Simulation summary

- Sc5SbTe4 in I4/m, sulfur dopant on a tellurium site, 1 in 12: DFT (PBEsol) substitution energy E_sub -1.78 eV
- MgCdZn2Se4 in Cm: DFT (PBEsol) reciprocal of the direction-averaged inverse hole effective mass 0.263 mₑ, modulus of rigidity (Hill average) 20.46 GPa, VRH-averaged elastic modulus E 54.77 GPa, Poisson's ratio (Voigt–Reuss–Hill average) 0.339, polycrystalline P-wave velocity 4.129 km/s
- LaYPd6 in P4/mmm, Ta substituting for Y, 1 in 4: DFT (PBEsol) DOS within ~0.4 eV of EF 0.306 states/eV per atom
- Al3NiTe4Br4 in P1: r²SCAN+D3(BJ) calculated energy gap 0.20 eV
- PbSnSTe in P-1, iodine dopant on a tellurium site (next to 4 Pb and 2 Sn), 1 in 8: BLYP (remark: doubtful: it includes the strain energy of another functional's geometry) substitution energy E_sub -0.07 eV
- Pt in I4/mmm, (110) facet, 11.9 Å film: DFT-LDA work function φ 5.97 eV [measured: Pt (Fm-3m): work function = 5.84 eV (single crystal, (110) face, field emission)]
- Ti6Ru7Al16 in Fm-3m, neutral Al-on-Ti antisite, 29-atom cell, from the pure elements: MACE-MPA-0 (machine-learned potential) defect formation enthalpy ΔHf -0.20 eV
- In3P2Sb in Cm: MACE-MPA-0 (machine-learned potential) average volume per atom 29.4 A^3/atom
- Au8SiGeO8 in P-4: r2SCAN meta-GGA incompressibility 87 GPa
- Y3NiAl3Ge2 in P-62m: optB86b-vdW (remark: doubtful: it includes the strain energy of another functional's geometry) ΔHf -0.80 eV per atom
- BaPdSn3 in I4mm, neutral tin monovacancy (8-fold site), 25-atom cell, from the pure elements: HSE06 hybrid DFT (remark: doubtful: it includes the strain energy of another functional's geometry) defect formation enthalpy ΔHf 1.50 eV
- Zr3TiN in R-3m, Hf substituting for Ti, 1 in 7: HSE06 hybrid DFT DOS within ~0.4 eV of EF 0.727 states/eV per atom